## α-cristobalite SiO₂(101) with a single-silanol density of 4.9 × 10^14 cm⁻², etch step (*O)3SiF + HF(g) + H2O(g) → (*O)2SiF2 + *OH + H2O(g) (HF breaking the Si-O back bond, with H2O as the proton's relay), 1.63 nm² surface cell
HSE06-D3(BJ)//r2SCAN+rVV10 results
remark: not checked against measurements; a better way to the gas may need less
E_des(product): 0.50 eV